monoclinic Sr2PdZn5 in No. 11
functional: HSE03
mean density of states in a window of roughly ±0.4 eV centred on EF: 0.425 states/eV per atom